Computed values

1. HfN [Fm-3m, #225], Fe diffusion via vacancies, on Hf's site, paired with a vacancy of Hf: RPBE on r²SCAN geometries (remark: the same calculation in r2SCAN missed its lab check) activation energy of diffusion at a fixed vacancy concentration 2.82 eV
2. a-InGaO (In:Ga = 1:5), O atom (bonded to 2 In and 2 Ga; 3.58 Å from the defect) at interstitial H (charge +1; as a hydroxyl; nearest metals Ga at 2.3 Å, In at 2.4 Å, Ga at 2.5 Å, In at 2.7 Å and Ga at 2.8 Å): r2SCAN (remark: not checked against measurements; a learned potential made the glass; without the cell's charged background, about 0.2 eV higher per unit of positive charge; with the core hole its sign may differ) initial-state O 1s core-level shift (CLS) from the mean O binding energy in the defect-free film 0.01 eV, initial-state contribution to the O 1s binding energy shift, referenced to the same atom with no defect present 0.09 eV
3. W(CO)<sub>6</sub> on an a-Al<sub>2</sub>O<sub>3</sub> slab with a surface density of 7.2 F per nm², coverage 0.90 per nm², intact: r²SCAN+rVV10 (remark: one small patch, and a learned potential made the glass; the surface is metastable, as it has a lower form) shortest O_ads–Al_surf bond distance 2.05 Å, largest adsorption-induced change in W-C bond length -0.062 Å, largest adsorption-induced change in C-O bond length 0.028 Å
4. the reaction HCOOH* → CHOH* + O* on Ir(111) precovered with 3.1 acac per nm², 1.61 nm² cell, acac: acetylacetonate: rev-vdW-DF2 (remark: this method missed its lab check on clean surfaces' barriers; the layer has a lower arrangement that the search missed; counts from the reactant's rearranged layer; the top may be too high, as its layer is in a higher form than the reactant's; the search may have missed a lower arrangement of the layer; it binds differently on the clean surface; the clean surface's cell may differ in width) difference in gas-referenced transition-state energy between the covered and clean surfaces (covered − clean) 0.93 eV
5. Ge(111), with one H on each top Ge atom, etch step (*Ge)SiCl3 + Cl(g) → *Ge• + SiCl4(g) (Cl• breaking the last Si-Ge back bond, from the Si side), 1.25 nm² cell: HSE06-D3(BJ)//r²SCAN+rVV10 with a CCSD(T) cluster correction (remark: not checked against measurements; its electronic state is in doubt; the gas has taken charge in one state, which semilocal DFT tends to put too low; without the halogen atom's spin-orbit coupling) adsorption energy E<sub>ads</sub> prior to reaction, with negative values for exothermic adsorption -0.17 eV
6. gas-phase dissociation TeCl(NHtBu)⁻ → TeCl + NHtBu⁻: ωB97M-V//ωB97X-D3(BJ) (remark: not checked against measurements) ΔE of dissociation at 0 K 2.95 eV
7. α-cristobalite SiO2(101) with 4.9 single silanols per nm², reaction O-Ge(OMe)3* + Se(SiMe3)2 → O-Ge(OMe)2(Se(SiMe3))* + SiMe3(OMe) (ligand swap with a co-reactant; following O-H* + Ge(OMe)4 → O-Ge(OMe)3* + MeOH; the grafted Ge is bonded to one O of the surface), 1.63 nm² cell: HSE06-D3(BJ)//r²SCAN+rVV10 (remark: not checked against measurements) binding energy of the reactant to the surface (negative if bound) -0.76 eV, ΔE<sub>rxn</sub> (separated reactants → separated products) -0.97 eV, reaction energy from separated reactants to separated products at the most favorable site found -1.06 eV, energy of the adsorbed products relative to the separated reactants, prior to desorption -1.51 eV, E<sub>des</sub> of the gas-phase product 0.54 eV
8. fluorinated anatase TiO2(101), with 5.2 terminal F and 5.2 bridging F per nm², recoil ejection of TiF from the surface, kick along the outward normal to the group TiF as a whole with ligands that it shared with its neighbours, which has 5 Ti-O and 1 F-Ti bonds to the surface and whose Ti lies 2.80 Å below the highest atom, 1.16 nm² cell at 0 K, one trajectory after a recoil of 24.8 eV: r²SCAN molecular dynamics potential energy gained by the system at time 58.51 fs 11.35 eV, potential energy gained by the system at time 73.94 fs 11.00 eV, potential energy gained by the system at time 89.27 fs 13.38 eV, potential energy gained by the system at time 109.56 fs 12.21 eV, potential energy gained by the system at time 130.07 fs 11.49 eV
9. interstitial Y in amorphous Ni<sub>55</sub>W<sub>45</sub>, relaxed from the largest voids, mean over sites: RPBE on r²SCAN geometries (remark: the same calculation in r2SCAN missed its lab check; a learned potential made the glass; other atoms move most in some hops; single hops understate the barrier to diffusion) lowest barrier for a single hop 2.15 eV
10. 4H-SiC, Sc<sub>Si</sub>-B<sub>C</sub> pair, 4H polytype, charge 0, on the C site with 4 Si at 1.88 to 1.90 Å and the Si site with 4 C at 1.88 to 1.89 Å, atom: Si with 3 C at 1.86 to 1.91 Å and 1 B at 1.91 Å, 1.9 Å from the defect: r2SCAN net Bader charge on Si in the ground state 2.60 e, change in Si Bader charge relative to the perfect crystal -0.14 e
11. Cl transfer from adsorbed Al(N(CH<sub>3</sub>)<sub>2</sub>)3Cl to the Al-terminated NiAl(100) surface to leave adsorbed Al(N(CH<sub>3</sub>)<sub>2</sub>)3: rev-vdW-DF2 (remark: DFT didn't follow the whole path) Al–Cl distance in the transition state, breaking bond 2.27 Å, ν<sub>imag</sub> of the transition state (magnitude, slab frozen) 18 cm-1, net adsorbate charge at the transition state from Bader analysis -1.24 e, zero-point energy correction to the forward activation energy -0.05 eV
12. Si vacancy near the SiO<sub>2</sub>/Si(001) interface (model 3), 3.4 Å into the Si from interface 1, at a site bonded to 4 Si, Fermi level at the VBM of Si, against Si: r2SCAN (remark: one site in one model; a nearby site is lower; a lower state of another sort isn't counted; includes a wider rearrangement of the stack; not checked against measurements) E<sub>f</sub> (q = 0) 3.49 eV